Computed values

## H at the Σ3 (110) twist grain boundary in bcc Mo, one solute atom per 0.84 nm²
r2SCAN results
remark: this method missed its lab check
min E_seg vs. interstitial solute in bulk Mo (E_seg < 0: segregation favored): -0.56 eV